With v2-sregTM, we obtain for Y$_{2}$C$_{3}$N$_{6}$ [C2/m] (remark: doubtful) a m$_{h}$* (harmonic average over directions) of 1.533 m_e. Calculations on TlCuS [P4/nmm] with r²SCAN+rVV10 (remark: doubtful: the gap is so narrow that the bands may be inverted) yield a m$_{h}$* (harmonic average over directions) of 0.537 m_e. Calculations on Mg$_{5}$STe$_{4}$ [Imm2] with r2SCAN yield a m$_{h}$* (harmonic average over directions) of 0.621 m_e. With PBEsol, we obtain for Ca$_{3}$Zr$_{2}$TiN$_{6}$ [C2/m] (remark: doubtful: the gap is so narrow that the bands may be inverted) a m$_{h}$* (harmonic average over directions) of 0.378 m_e.